Within GGA-PBEsol, tetragonal Mg2SSe (P-4m2, no. 115) (+1% biaxial strain in the (001) plane) is found to have an average volume per atom of 24.4 Å³ per atom.